Simulation summary

formula; system; method; remark; result
NH₂/NH-terminated a-Si₃N₄ (4.3 NH₂ nm⁻², 4.3 NH nm⁻²); "etch step (*N)SiF3 + HF(g) + NH3(g) → *NH + NH3(g) + SiF4(g) (HF breaking the last Si-N back bond, with NH3 as the proton's relay; once the site has reacted with 2 HF), at the Si atom initially coordinated to three F at 1.58, 1.58 and 1.58 Å and one N at 1.67 Å, breaking the 1.67 Å bond, 1.16 nm² supercell"; HSE06-D3(BJ)//r2SCAN+rVV10; "not checked against measurements; one patch of a glass that a learned potential made; one site of one small amorphous model; the surface is metastable, as it has a lower form"; coadsorption energy E_coads of both reactant molecules (negative = bound) -1.27 eV
amorphous SiO₂ with an OH coverage of 4.1 nm⁻²; etch step (*O)3Si(OH) + HF(g) + NH3(g) → (*O)3SiF + H2O(g) + NH3(g) (HF replacing OH, with NH3 as the proton's relay), site with one Si atom initially bonded to four O atoms (1.59, 1.61, 1.64, 1.65 Å), 1.45 nm² surface cell; RPBE//r2SCAN+rVV10; "not checked against measurements; a proton is already shared or passed in the adsorbed state; one patch of a glass that a learned potential made; one site of one small amorphous model; the surface is metastable, as it has a lower form"; coadsorption energy of the two molecules before reaction (negative = bound) -1.20 eV